Computed values

Calculations on a Ga atom (bonded to 5 O; 3.47 Å from the defect) at an O vacancy (charge +2; the missing O was bonded to 3 In; nearest metals In at 1.9 Å, In at 2.3 Å, In at 2.3 Å, Ga at 3.0 Å and Ga at 3.5 Å) in non-crystalline InGaZnO4 formed by cooling at 3 kelvin per picosecond with r²SCAN (remark: not checked against measurements; a learned potential made the glass; without the cell's charged background, about 0.2 eV higher per unit of positive charge; with the core hole its sign may differ) yield a Ga 1s BE shift (initial state only) vs. mean Ga BE of the defect-free film of 0.15 eV and an initial-state Ga 1s core-level shift (CLS) from the same atom's binding energy in the pristine structure of 0.20 eV.

Calculations on the gas-phase dissociative ionization e⁻ + HfCl3(StBu) → HfCl2(StBu)⁺ (rearranged) + Cl + 2 e⁻ with ωB97M-V//ωB97X-D3(BJ) (remark: not checked against measurements) yield a thermochemical threshold E_th(0 K) of 11.68 eV.

With r²SCAN, we obtain for an In atom (bonded to 6 O; 2.65 Å from the defect) at interstitial H (charge -1; as a hydroxyl; nearest metals In at 2.6 Å, In at 2.7 Å, In at 2.7 Å, In at 3.2 Å and In at 3.2 Å) in amorphous In2O3 (remark: such values missed their lab check, which had only other elements; a learned potential made the glass; it may ionize in a larger cell; metals trap two of the electrons, and in HSE06 such forms are almost never as stable as charge +1; includes a lasting rearrangement of the glass) a ¹¹⁵In quadrupolar coupling constant C_Q of -216 MHz and an electric field gradient asymmetry parameter of 0.80.

Calculations on an O_Se center in cristobalite-like GeSe2 [I-42d, No. 122] (chemical potentials referenced to the elemental phases) with HSE06 (remark: not checked against measurements) yield an energy of defect formation with the Fermi level at the gap centre of -1.62 eV, a most stable charge state with the Fermi level at midgap of 0.00 e, a formation energy at the VBM for charge state 0 of -1.62 eV and a formation energy at the VBM for charge state -2 of 2.94 eV.

With HSE06 on r2SCAN geometries, we obtain for a Zn atom (bonded to 4 O at 1.93 to 2.00 Å) in amorphous In-Ga-Zn-O (In:Ga:Zn = 2:1:3) (undefected host, quenched structure no. 2) (remark: such values missed their lab check; a learned potential made the glass) a QCC C_Q for Zn-67 of 24.0 MHz.

With PBEsol at r2SCAN's lattice, we obtain for the (S_C + Ti_Si) complex in 4H-SiC (4H polytype, charge state 0, C_3v symmetry) a ⟨d(S–Si)⟩ over 3 Si neighbors of the defect S of 2.177 Å.

With r²SCAN, we obtain for F on S's site next to interstitial H in 2H-MoS2 [P63/mmc] (2H polytype, at the measured lattice, charge 0, Cs symmetry, local vibrational mode: the highest of 3, mainly a stretch of Mo-H) a harmonic frequency ω of 2102 1/cm and a harmonic wavenumber with deuterium substituted for the hydrogen atom of the defect of 1494 1/cm.

Calculations on In on Al's site in Al3Sc [Pm-3m] with r²SCAN (remark: not checked against measurements) yield a formation energy relative to the most stable In site in the extreme Al-rich limit, where a native defect has zero formation energy of 0.00 eV, a formation energy relative to the most stable In site in the extreme Sc-rich limit, where a native defect has zero formation energy of 0.00 eV and a formation energy relative to the most stable In site, at the midpoint of the chemical potential range of 0.00 eV.

With scalar-relativistic r2SCAN, we obtain for an isolated system of one neutral silicon atom and one neutral sulfur atom (spin-polarized (unrestricted), lowest state found) a ⟨S^2⟩ at 0.9 Å separation of 0.00, a ⟨S^2⟩ at 1 Å separation of 0.00, a ⟨S^2⟩ at 1.1 Å separation of 0.00, a ⟨S^2⟩ at 1.2 Å separation of 0.00, a ⟨S^2⟩ at 1.3 Å separation of 0.00 and a ⟨S^2⟩ at 1.4 Å separation of 0.00.

With harmonic transition-state theory on RPBE//rev-vdW-DF2, we obtain for the reaction H2* + F* → HF* + H* on Al/Ir-terminated IrAl(110) (remark: only an estimate, as no saddle converged) a 200 °C forward rate constant per site at unit coverages, log10(k/s⁻¹) of 9.6, a 300 °C forward rate constant per site at unit coverages, log10(k/s⁻¹) of 9.7, a 400 °C forward rate constant per site at unit coverages, log10(k/s⁻¹) of 9.8 and a log10 of the reverse rate constant in s⁻¹ at 300 °C, per site at unit coverages of 11.6.

With TASK on r2SCAN+rVV10 geometries, we obtain for a shorted parallel-plate capacitor made of (0001)-oriented WZ Al0.75Y0.25N and (111)-oriented, niobium-terminated NbN electrodes (idealized single-domain stack with sharp interfaces, film of 8 cation planes with minority cations ordered in zigzag chains, its in-plane lattice imposed on NbN (NaCl prototype)) (remark: not checked against measurements; the electrode is strained by up to 7.4%; an electrode reconstructed) an E_z in the film (+z along the out-of-plane polarization) of 1.7 MV/cm.

Calculations on a Co atom (in C6H5CoO; bonded to 6 C, and to 2 Rh of the surface) of the adsorbed product of the step CoCp(CO)2 → Co(C5H5)(CO)* + CO* on bare Rh(111) (coverage 1.01 per nm²) with PBEsol ΔSCF on r2SCAN+rVV10 geometries (remark: its lab check passed, but had no case like this; its calibration, in a metal, may not carry over; the product may have lower forms; less sure for a transition metal in a compound) yield a Co 2p3/2 BE (vs. E_F, one-point calibration to experiment) of 778.75 eV.

With r²SCAN, we obtain for a Zn atom (bonded to 3 O; 3.08 Å from the defect) at interstitial H (charge -1; as a hydroxyl; nearest metals Zn at 2.3 Å, Zn at 2.4 Å, Zn at 2.5 Å, Zn at 2.7 Å and Zn at 2.9 Å) in amorphous oxide of In and Zn in the atomic ratio 1:3 (remark: not checked against measurements; a learned potential made the glass; it may ionize in a larger cell; metals trap two of the electrons, and in HSE06 such forms are almost never as stable as charge +1; includes a lasting rearrangement of the glass; without the cell's charged background, about 0.2 eV higher per unit of positive charge; with the core hole its sign may differ) a Zn 1s BE shift (initial state only) vs. mean Zn BE of the defect-free film of 1.20 eV and an initial-state Zn 1s core-level shift (CLS) from the same atom's binding energy in the pristine structure of -0.01 eV.

With rev-vdW-DF2, we obtain for SiHOCH(CH2N(CH3)2)(CH3)* → SiOCH(CH2N(CH3)2)(CH3)* + H* on the Ni/Si-terminated NiSi(111) surface (remark: not checked against measurements; the surface itself rearranges) an energy change of the surface reaction, each species adsorbed on its own of -1.07 eV.

Calculations on Zr2Au [I4/mmm] (r2SCAN structure) with GGA-PBEsol (remark: the lattice has imaginary phonons at 295 K in one or more functionals) yield an a-axis ρ₀λ figure of merit in the constant-mean-free-path approximation of 18.7 ×10⁻¹⁶ Ω m², a ρ₀λ product along c (constant mean free path approximation) of 16.8 ×10⁻¹⁶ Ω m² and a ρλ product (constant mean free path, from the direction-averaged conductivity) of 18.0 ×10⁻¹⁶ Ω m².

With r2SCAN+rVV10, we obtain for Ir_3/AlN(10-10) (clean surface) (most favorable stacked or standing-up configuration) a r_min(Ir-Ir) within the cluster of 2.37 Å, a minimum distance to surface N atoms of 2.07 Å, a Σq_Bader over the cluster atoms of -0.60 e, a total Hirshfeld spin moment of the cluster of 2.8 μB and a metal–support adhesion energy of the whole cluster, with the free cluster held in its adsorbed shape (positive if bound) of 6.75 eV.

Calculations on gaseous SnF3I⁻ (doublet, anion of: trifluoroiodotin) with ωB97X-D3(BJ) yield a Hirshfeld charge on Sn of 0.43 e, a Hirshfeld q_min(F) of -0.37 e, a most positive fluorine Hirshfeld atomic charge of -0.35 e, a Hirshfeld charge on I of -0.35 e, a Hirshfeld ρ_s(Sn) of 0.43 and a minimum Hirshfeld spin population on any F atom of 0.04.

Calculations on the reaction 1/2 N2(g) → N(surface) on N-adsorbed Ru(0001) (θ = 5.3 N/nm², initially adsorbate-free surface) (0.76 nm² surface cell) with RPBE//r2SCAN+rVV10 (remark: r2SCAN+rVV10 missed its lab check) yield a cumulative average reaction energy up to this coverage, starting from zero of -0.46 eV and an average ΔE of reaction over the coverage range from 4.0 per nm² to the present coverage of 0.06 eV.

With r2SCAN+rVV10, we obtain for pseudomorphic Ni/Cu(110) (1 atomic layer) an electron work function of 4.53 eV, a nearest-neighbor distance from the first layer to substrate Cu of 2.41 Å, a net atomic charge from Bader analysis, per first-layer atom of 0.00 e, a magnitude of the topmost atomic layer's Hirshfeld magnetic moment per atom (spin only) of 0.79 μB and a surface d-band center vs. E_F, top layer of -1.49 eV.

Calculations on the reaction N-H* + SiMe3Cl → N-SiMe3* + HCl (SiMe3Cl = chlorotrimethylsilane) on non-crystalline Si3N4 with 4.3 surface NH2 and 4.3 surface NH per square nanometer (1.16 nm² periodic slab, gas held at 10 Pa) with transition-state theory on HSE06-D3(BJ)//r2SCAN+rVV10 (remark: not checked against measurements; its edge-sharing tetrahedra may be unusually reactive; one patch of a glass that a learned potential made; the adsorbed by-product has given its proton to another atom; the slab has a lower form) yield a −k_B d ln k_des/d(1/T) of the gaseous product at 250 °C of 0.67 eV and a log10 of the desorption rate constant of the gaseous product in s⁻¹ at 250 °C of 9.6.

Calculations on the aqueous cleavage of the Ge-H bond of Ge(GeH3)2(OH)-H (a cluster model of germanium) by HF (3 further explicit waters, etchant at 1 mol/L, an alternative to the lowest path found, associative path) with ωB97M-V/SMD//B3LYP-D4 (remark: this method missed its lab check; ωB97M-V's barriers for Ge and SiGe are far above those from measured etch rates) yield a ΔG‡ at 25 °C (maximum rise in G from the reactants or any prior minimum) of 129.3 kJ/mol.

Calculations on an Ag_Si center in zinc-blende Ge0.5Si0.5 with HSE06 yield a r_min(Ag–Ge), charge state q = +1 of 2.48 Å, a displacement of Ag from the lattice site in charge state +1 of 0.09 Å, a r_min(Ag–Ge), charge state q = 0 of 2.45 Å, a displacement of Ag from the lattice site in charge state 0 of 0.02 Å, a r_min(Ag–Ge), charge state q = -1 of 2.42 Å and a displacement of Ag from the lattice site in charge state -1 of 0.01 Å.

With r2SCAN with a full core hole, we obtain for an O atom (neighbours Ga at 1.90 Å (which has 5 O), In at 2.09 Å (6 O), In at 2.14 Å (6 O)) in amorphous In-Ga-Zn-O (In:Ga:Zn = 5:1:3) (melt-quench model no. 3, without defects, 1 eV smearing, energy calibration from the experimental ZnO peak position) (remark: such values missed their lab check; a learned potential made the glass) an O K-edge absorption onset at a cross section of 0.25 Mb of 531.87 eV, an O K-edge absorption centroid position in the 528–548 eV window of 538.48 eV, an O K-edge NEXAFS peak position (1st of 2) of 535.0 eV and a position of the 2nd of 2 oxygen K-edge absorption peaks of 539.9 eV.

Calculations on the In + In system (two neutral atoms in free space) (lowest electronic state found, head-on collision, vs. center-of-mass energy) with scalar-relativistic ωB97M-V (remark: not checked against measurements) yield a classical turning point at 1000 eV of 0.721 Å and a classical turning point at 3000 eV of 0.522 Å.